Simulation summary

Compound & Method & Remark & Result \\
\hline
elementary step BH$_{2}$OCH(CH$_{2}$N(CH$_{3}$)$_{2}$)(CH$_{3}$)* → BHOCH(CH$_{2}$N(CH$_{3}$)$_{2}$)(CH$_{3}$)* + H* on the (111) surface of copper & harmonic transition-state theory on optB88-vdW//rev-vdW-DF2 & the same calculation in rev-vdW-DF2 missed its lab check on barriers & log10(k$_{1}$/s⁻¹), forward step, T = 200 °C 10.0; log10(k$_{1}$/s⁻¹), forward step, T = 300 °C 10.5; log10(k$_{1}$/s⁻¹), forward step, T = 400 °C 10.9; log10 of the site-normalized backward rate constant in s⁻¹ at unit coverages, 300 °C 10.5; log10 of the reaction probability per gas-surface collision at 300 °C -1.1 \\
MoO$_{3}$(ads) → MoO$_{2}$(ads) + O(ads) on the Mo(111) surface & harmonic transition-state theory on optB88-vdW//rev-vdW-DF2 & the same calculation in rev-vdW-DF2 missed its lab check on barriers & log10(k$_{1}$/s⁻¹), forward step, T = 200 °C 4.8; log10(k$_{1}$/s⁻¹), forward step, T = 300 °C 6.2; log10(k$_{1}$/s⁻¹), forward step, T = 400 °C 7.3; log10 of the site-normalized backward rate constant in s⁻¹ at unit coverages, 300 °C 9.3; log10 of the reaction probability per gas-surface collision at 300 °C 0.0 \\
CH$_{3}$CHOH(ads) → CH$_{3}$COH(ads) + H(ads) on the Rh(111) surface & harmonic transition-state theory on RPBE//rev-vdW-DF2 & - & log10(k$_{1}$/s⁻¹), forward step, T = 200 °C 8.7; log10(k$_{1}$/s⁻¹), forward step, T = 300 °C 9.5; log10(k$_{1}$/s⁻¹), forward step, T = 400 °C 10.0; log10 of the site-normalized backward rate constant in s⁻¹ at unit coverages, 300 °C 3.5 \\
reaction Ti(CH3CH(CH3)O)(CH3C(CH3)O)* → Ti(CH3CH(CH3)O)* + CH3C(CH3)O* on Si/Ti-terminated C54-TiSi2(131) (axes a < b < c) & harmonic transition-state theory on rev-vdW-DF2 & this method missed its lab check on barriers; the saddle has no imaginary mode on a rigid slab; the barrier may be too low, as DFT didn't follow the whole path & log10(k$_{1}$/s⁻¹), forward step, T = 200 °C -6.4; log10(k$_{1}$/s⁻¹), forward step, T = 300 °C -2.8; log10(k$_{1}$/s⁻¹), forward step, T = 400 °C -0.3; log10 of the site-normalized backward rate constant in s⁻¹ at unit coverages, 300 °C 6.4 \\